Simulation summary

r2SCAN run on platinum silicide (Pt2Si) (I4/mmm), unsupported (101) film with a thickness of 0.33 nm, made, [010] transport at 300 K, 3 atomic layers, two Pt-terminated surfaces with an as-cut outer Pt–Si interlayer distance of 0.82 Å (remark: not checked against measurements) finished: ballistic conductance per width = 3.71 G₀/nm, ballistic conductance per cross-sectional area = 0.874 ×10¹⁵ S/m², ratio to the bulk's ballistic conductance per area = 1.76, ratio to the bulk's conductivity (at the same constant relaxation time) = 1.33